Relaxed structures from a DFT study of these cases:
- MoO2Cl2 adsorbed on a full inhibitor layer of (dimethylamino)trimethylsilane (bound by SiMe3(NMe2) → SiC5H14N* + ½ H2; 0.9 per nm²) on bare NiSi(010), in the setting Pnma, whose b is the shortest axis
- the reaction MoO2Cl2 → MoOCl2* + O* at a full inhibitor layer of (dimethylamino)trimethylsilane (bound by SiMe3(NMe2) → SiC5H14N* + ½ H2; 0.9 per nm²) on bare NiSi(010), in the setting Pnma, whose b is the shortest axis

They can include metastable forms and reference structures, such as a clean host or a free molecule. Learned potentials proposed many of the starting structures, and made any amorphous part.

A slab (C5Cl2H14MoNNi40O2Si41), relaxed in r2SCAN+rVV10 with the first 32 atoms held:
106
Lattice="10.1792 0 0 0 11.0949 0 0 0 25" pbc="T T F"
Si 4.181 0.468 6
Si 9.271 0.468 6
Si 1.636 2.305 6
Si 6.726 2.305 6
Ni 5.048 3.819 6
Ni 10.138 3.819 6
Ni 2.503 4.502 6
Ni 7.593 4.502 6
Si 4.181 6.016 6
Si 9.271 6.016 6
Si 1.636 7.853 6
Si 6.726 7.853 6
Ni 5.048 9.367 6
Ni 10.138 9.367 6
Ni 2.503 10.049 6
Ni 7.593 10.049 6
Ni 2.586 1.045 7.674
Ni 7.676 1.045 7.674
Ni 0.041 1.728 7.674
Ni 5.131 1.728 7.674
Si 3.453 3.242 7.674
Si 8.543 3.242 7.674
Si 0.908 5.079 7.674
Si 5.998 5.079 7.674
Ni 2.586 6.593 7.674
Ni 7.676 6.593 7.674
Ni 0.041 7.276 7.674
Ni 5.131 7.276 7.674
Si 3.453 8.79 7.674
Si 8.543 8.79 7.674
Si 0.908 10.626 7.674
Si 5.998 10.626 7.674
Si 4.124 0.339 9.208
Si 6.774 2.438 9.233
Si 9.304 0.389 9.291
Si 1.614 2.349 9.277
Ni 10.125 3.864 9.345
Ni 2.444 9.986 9.349
Ni 5.027 3.91 9.357
Ni 2.49 4.55 9.363
Ni 7.584 4.573 9.36
Si 4.165 6.103 9.414
Si 9.261 6.072 9.371
Si 1.626 7.797 9.401
Si 6.713 7.801 9.381
Ni 5.025 9.291 9.353
Ni 10.124 9.323 9.383
Ni 7.598 9.999 9.372
Ni 5.136 1.74 10.603
Ni 7.687 1.08 10.815
Ni 2.591 1.007 10.861
Ni 0.066 1.701 10.907
Si 3.389 3.133 10.895
Si 5.974 10.721 10.85
Si 8.549 3.194 10.968
Si 0.938 5.104 11.054
Si 6 5.105 11.081
Ni 7.645 6.633 11.127
Ni 10.171 7.268 11.122
Si 3.477 8.863 11.104
Si 0.898 10.638 11.087
Ni 2.59 6.637 11.209
Ni 5.107 7.255 11.246
Si 8.546 8.815 11.151
Ni 4.964 3.598 12.372
Ni 7.464 10.248 12.443
Si 4.393 0.731 12.508
Si 6.618 2.1 12.539
Ni 10.152 3.71 12.453
Ni 2.462 4.303 12.49
Ni 7.491 4.292 12.537
Si 1.571 8.206 12.467
Ni 5.033 9.615 12.477
Si 9.154 0.617 12.577
Si 9.221 5.729 12.572
Si 1.672 2.137 12.666
Si 4.193 5.73 12.744
Si 6.685 8.073 12.745
Ni 2.569 10.315 12.725
Ni 10.037 9.567 12.771
O 9.389 1.277 14.062
H 4.027 8.153 14.525
H 7 4.075 14.637
C 6.965 7.616 14.563
N 4.344 6.066 14.697
H 2.543 7.186 14.666
H 8.034 7.413 14.707
Mo 0.981 0.784 14.759
H 2.632 4.833 14.995
C 3.571 7.297 15.022
H 4.181 3.982 15.127
H 6.773 8.55 15.108
Cl 9.948 9.703 15.113
Cl 2.903 10.449 15.066
C 3.662 4.909 15.362
Si 6.043 6.281 15.459
C 6.9 4.64 15.572
O 1.37 1.938 15.905
H 7.912 4.82 15.946
H 3.544 7.465 16.098
H 6.397 3.981 16.284
H 3.639 5.07 16.442
C 5.778 6.855 17.217
H 5.395 7.873 17.292
H 6.769 6.853 17.683
H 5.146 6.196 17.814

A slab (C5Cl2H14MoNNi40O2Si41), relaxed in r2SCAN+rVV10 with the first 32 atoms held:
106
Lattice="10.1792 0 0 0 11.0949 0 0 0 25" pbc="T T F"
Si 4.181 0.468 6
Si 9.271 0.468 6
Si 1.636 2.305 6
Si 6.726 2.305 6
Ni 5.048 3.819 6
Ni 10.138 3.819 6
Ni 2.503 4.502 6
Ni 7.593 4.502 6
Si 4.181 6.016 6
Si 9.271 6.016 6
Si 1.636 7.853 6
Si 6.726 7.853 6
Ni 5.048 9.367 6
Ni 10.138 9.367 6
Ni 2.503 10.049 6
Ni 7.593 10.049 6
Ni 2.586 1.045 7.674
Ni 7.676 1.045 7.674
Ni 0.041 1.728 7.674
Ni 5.131 1.728 7.674
Si 3.453 3.242 7.674
Si 8.543 3.242 7.674
Si 0.908 5.079 7.674
Si 5.998 5.079 7.674
Ni 2.586 6.593 7.674
Ni 7.676 6.593 7.674
Ni 0.041 7.276 7.674
Ni 5.131 7.276 7.674
Si 3.453 8.79 7.674
Si 8.543 8.79 7.674
Si 0.908 10.626 7.674
Si 5.998 10.626 7.674
Si 4.19 0.44 9.305
Si 9.259 0.409 9.305
Si 1.638 2.342 9.279
Si 6.706 2.333 9.316
Ni 10.124 3.819 9.318
Ni 2.513 4.544 9.329
Si 9.24 5.994 9.307
Ni 10.136 9.336 9.34
Ni 2.506 10.036 9.329
Ni 5.038 3.862 9.384
Ni 7.568 4.509 9.382
Si 4.179 6.098 9.409
Si 6.68 7.835 9.362
Si 1.693 7.855 9.367
Ni 5.018 9.345 9.364
Ni 7.551 10.029 9.369
Ni 2.567 1.032 10.91
Ni 7.66 1.055 10.947
Ni 0.075 1.691 10.903
Si 3.409 3.184 10.934
Ni 0.023 7.267 10.905
Ni 5.13 1.699 10.982
Si 8.572 3.164 10.984
Si 0.943 5.112 10.967
Si 5.987 5.175 11.04
Ni 7.668 6.632 11.05
Si 8.507 8.746 11.015
Si 0.973 10.578 10.995
Si 5.917 10.636 11.048
Ni 2.619 6.656 11.132
Ni 5.113 7.314 11.248
Si 3.47 8.897 11.161
Ni 5.003 3.762 12.381
Ni 7.581 4.463 12.431
Ni 7.581 10.123 12.417
Si 9.33 0.413 12.508
Ni 10.154 3.776 12.466
Ni 2.466 4.441 12.456
Si 9.34 5.874 12.539
Ni 10.062 9.384 12.501
Si 4.033 0.63 12.6
Si 1.679 2.312 12.632
Si 6.744 2.356 12.598
Si 1.48 7.882 12.596
Si 4.213 5.838 12.773
Si 6.747 8.026 12.751
Ni 4.989 9.561 12.806
Ni 2.347 10.041 12.8
Cl 6.897 1.478 14.544
C 7.102 7.554 14.544
H 8.122 7.156 14.607
H 7.229 4.319 14.819
N 4.361 5.994 14.754
O 4.977 9.476 14.792
O 2.239 10.113 14.767
Mo 3.835 10.827 14.811
H 4.656 3.873 14.911
H 2.334 6.577 14.892
H 3.491 7.933 14.88
H 2.964 4.401 14.98
H 7.093 8.514 15.069
C 3.303 6.931 15.248
C 3.984 4.642 15.292
Si 6.042 6.396 15.528
C 6.973 4.809 15.767
H 7.923 5.081 16.24
H 3.292 6.94 16.338
H 6.482 4.069 16.399
H 4.029 4.661 16.384
Cl 3.97 1.317 16.48
H 5.212 8.125 17.117
C 5.673 7.14 17.196
H 6.636 7.267 17.699
H 5.056 6.506 17.836

A slab (C5Cl2H14MoNNi40O2Si41, net moment 1 μB), relaxed in r2SCAN+rVV10 with the first 32 atoms held:
106
Lattice="10.1792 0 0 0 11.0949 0 0 0 25" pbc="T T F"
Si 4.181 0.468 6
Si 9.271 0.468 6
Si 1.636 2.305 6
Si 6.726 2.305 6
Ni 5.048 3.819 6
Ni 10.138 3.819 6
Ni 2.503 4.502 6
Ni 7.593 4.502 6
Si 4.181 6.016 6
Si 9.271 6.016 6
Si 1.636 7.853 6
Si 6.726 7.853 6
Ni 5.048 9.367 6
Ni 10.138 9.367 6
Ni 2.503 10.049 6
Ni 7.593 10.049 6
Ni 2.586 1.045 7.674
Ni 7.676 1.045 7.674
Ni 0.041 1.728 7.674
Ni 5.131 1.728 7.674
Si 3.453 3.242 7.674
Si 8.543 3.242 7.674
Si 0.908 5.079 7.674
Si 5.998 5.079 7.674
Ni 2.586 6.593 7.674
Ni 7.676 6.593 7.674
Ni 0.041 7.276 7.674
Ni 5.131 7.276 7.674
Si 3.453 8.79 7.674
Si 8.543 8.79 7.674
Si 0.908 10.626 7.674
Si 5.998 10.626 7.674
Si 4.114 0.356 9.225
Si 6.771 2.427 9.243
Si 9.304 0.4 9.301
Si 1.622 2.337 9.289
Ni 10.13 3.854 9.336
Ni 5.027 9.298 9.347
Ni 5.027 3.901 9.356
Ni 2.49 4.547 9.359
Ni 7.586 4.565 9.355
Si 4.166 6.096 9.409
Si 9.264 6.061 9.365
Si 1.624 7.798 9.4
Si 6.715 7.806 9.379
Ni 10.128 9.329 9.379
Ni 2.445 9.993 9.35
Ni 7.605 10.006 9.369
Ni 5.126 1.748 10.63
Ni 7.685 1.085 10.845
Si 5.983 10.719 10.842
Ni 2.588 1.025 10.919
Ni 0.07 1.707 10.919
Si 3.382 3.15 10.909
Si 8.556 3.201 10.973
Si 0.934 5.085 11.047
Si 6.003 5.109 11.065
Ni 7.657 6.621 11.113
Ni 0.001 7.252 11.114
Si 3.471 8.831 11.078
Si 8.562 8.8 11.133
Si 0.897 10.638 11.097
Ni 2.586 6.624 11.199
Ni 5.117 7.248 11.229
Ni 4.958 3.651 12.377
Ni 5.051 9.561 12.436
Ni 7.476 10.212 12.419
Si 4.385 0.648 12.493
Si 6.583 2.123 12.534
Ni 10.153 3.712 12.479
Ni 2.464 4.331 12.506
Ni 7.487 4.301 12.536
Si 1.572 8.178 12.476
Si 9.151 0.593 12.568
Si 9.222 5.729 12.573
Si 1.685 2.173 12.713
Si 6.71 8.047 12.737
Ni 2.564 10.224 12.67
Si 4.191 5.771 12.754
Ni 10.033 9.55 12.772
O 9.353 1.284 14.041
H 4.099 8.255 14.516
H 6.951 4.095 14.642
C 7.001 7.597 14.557
N 4.329 6.153 14.707
H 2.579 7.35 14.664
H 8.062 7.351 14.689
Mo 0.898 0.854 14.862
H 2.566 4.999 15.012
C 3.611 7.419 15.019
H 6.854 8.543 15.095
Cl 9.977 9.726 15.143
Cl 2.911 10.656 15.052
H 4.076 4.085 15.169
C 3.595 5.037 15.386
Si 6.035 6.306 15.47
C 6.832 4.638 15.588
H 7.834 4.78 16.004
O 1.118 1.97 16.084
H 3.588 7.595 16.094
H 6.284 3.976 16.263
H 3.571 5.215 16.463
C 5.794 6.906 17.223
H 5.432 7.933 17.288
H 6.79 6.893 17.68
H 5.155 6.267 17.834

A slab (C5Cl2H14MoNNi40O2Si41), relaxed in r2SCAN+rVV10 with the first 32 atoms held:
106
Lattice="10.1792 0 0 0 11.0949 0 0 0 25" pbc="T T F"
Si 4.181 0.468 6
Si 9.271 0.468 6
Si 1.636 2.305 6
Si 6.726 2.305 6
Ni 5.048 3.819 6
Ni 10.138 3.819 6
Ni 2.503 4.502 6
Ni 7.593 4.502 6
Si 4.181 6.016 6
Si 9.271 6.016 6
Si 1.636 7.853 6
Si 6.726 7.853 6
Ni 5.048 9.367 6
Ni 10.138 9.367 6
Ni 2.503 10.049 6
Ni 7.593 10.049 6
Ni 2.586 1.045 7.674
Ni 7.676 1.045 7.674
Ni 0.041 1.728 7.674
Ni 5.131 1.728 7.674
Si 3.453 3.242 7.674
Si 8.543 3.242 7.674
Si 0.908 5.079 7.674
Si 5.998 5.079 7.674
Ni 2.586 6.593 7.674
Ni 7.676 6.593 7.674
Ni 0.041 7.276 7.674
Ni 5.131 7.276 7.674
Si 3.453 8.79 7.674
Si 8.543 8.79 7.674
Si 0.908 10.626 7.674
Si 5.998 10.626 7.674
Si 4.136 0.454 9.327
Si 6.713 2.364 9.273
Ni 10.131 3.81 9.33
Ni 2.496 4.508 9.35
Si 9.246 6.011 9.31
Si 1.656 7.86 9.337
Si 6.714 7.863 9.347
Ni 10.138 9.362 9.331
Ni 2.458 10.049 9.335
Ni 7.613 10.052 9.331
Si 9.357 0.461 9.389
Si 1.571 2.257 9.362
Ni 5.037 3.855 9.382
Ni 7.588 4.511 9.364
Si 4.159 6.069 9.38
Ni 5.015 9.346 9.36
Ni 7.685 1.068 10.835
Si 3.421 3.152 10.923
Ni 0.038 7.278 10.924
Si 6.016 10.687 10.893
Ni 2.548 1.012 11.02
Ni 5.158 1.731 10.964
Si 8.597 3.188 10.996
Si 0.907 5.101 10.966
Si 6.009 5.204 10.991
Ni 7.713 6.656 11.019
Si 3.376 8.817 11.047
Si 8.595 8.794 11.023
Ni 2.574 6.652 11.094
Ni 5.103 7.283 11.143
Si 0.876 10.535 11.135
Ni 0.04 1.619 11.254
Ni 4.994 3.838 12.377
Ni 2.519 4.517 12.386
Ni 7.593 4.545 12.39
Ni 5.044 9.401 12.39
Ni 7.484 10.014 12.396
Si 4.242 0.358 12.493
Si 6.729 2.452 12.547
Ni 10.15 3.824 12.52
Si 9.366 5.936 12.576
Si 1.497 7.949 12.589
Si 1.807 2.462 12.674
Si 6.739 7.889 12.723
Ni 2.465 10.036 12.706
Si 4.209 5.938 12.752
Ni 9.999 9.39 12.787
Si 8.65 0.732 12.902
O 7.462 1.587 13.77
Mo 0.583 0.961 14.125
C 7.002 7.465 14.558
H 4.319 8.432 14.584
H 7.425 4.314 14.711
N 4.273 6.303 14.713
H 8.057 7.198 14.703
H 2.701 7.727 14.733
Cl 2.504 10.786 14.947
H 2.363 5.404 14.96
Cl 9.636 9.824 14.993
H 3.722 4.283 15.125
C 3.736 7.646 15.072
H 6.872 8.423 15.076
O 0.085 2.049 15.293
H 5.9 3.692 15.316
C 3.377 5.288 15.354
C 6.648 4.471 15.469
Si 5.988 6.209 15.462
H 3.752 7.786 16.152
H 7.116 4.29 16.441
H 3.359 5.444 16.434
C 5.827 6.736 17.248
H 5.539 7.777 17.385
H 6.827 6.623 17.678
H 5.158 6.103 17.835
